Computed values

La6Rh4Pd in I-42m, tetragonal by r2SCAN meta-GGA → D(EF) 0.59 per eV per atom
CaPd2PtB in P4/mmm by r2SCAN meta-GGA → D(EF) 0.56 per eV per atom
Mg2Ni2In in C2/c, monoclinic by r2SCAN meta-GGA → D(EF) 0.34 per eV per atom
Co2Ni5Cu2 in C2/m by r2SCAN meta-GGA → D(EF) 0.79 per eV per atom
Ag5In3 in C2/c, monoclinic by r2SCAN meta-GGA → D(EF) 0.29 per eV per atom
Ce4ReBr5 in C2/m, monoclinic by r²SCAN+U → D(EF) 0.34 per eV per atom
Ba3Sr2In4 in P-3m1, trigonal by r2SCAN meta-GGA → D(EF) 0.72 per eV per atom
HfTi2SnC in P4/mmm, tetragonal by r2SCAN meta-GGA → D(EF) 0.38 per eV per atom
BiP in C2/m, monoclinic by r²SCAN+rVV10 → D(EF) 0.13 per eV per atom
Ni9ZnAs2 in I4/mmm, tetragonal by r2SCAN meta-GGA → D(EF) 0.59 per eV per atom
YRh2Al in Fm-3m by r2SCAN meta-GGA → D(EF) 0.18 per eV per atom
ZrNiRhGa in I-4m2, tetragonal by r2SCAN meta-GGA → D(EF) 0.22 per eV per atom